Computed values

Sr3TiO5 in C2
functional: r2SCAN
mass density: 4.95 g/cm3
formation energy ΔEcp relative to the most competing phases: 22 meV per atom
cohesive energy per atom: 5.94 eV/atom

RuLi2F6 in P42/mnm
functional: r2SCAN
mass density: 3.93 g/cm3
formation energy ΔEcp relative to the most competing phases: -59 meV per atom
cohesive energy per atom: 4.21 eV/atom

TiP2O6 in R-3
functional: r2SCAN
mass density: 2.88 g/cm3
formation energy ΔEcp relative to the most competing phases: 33 meV per atom
cohesive energy per atom: 5.75 eV/atom

monoclinic Cr2Sr3O8
functional: r2SCAN+U
mass density: 4.55 g/cm3
formation energy ΔEcp relative to the most competing phases: -17 meV per atom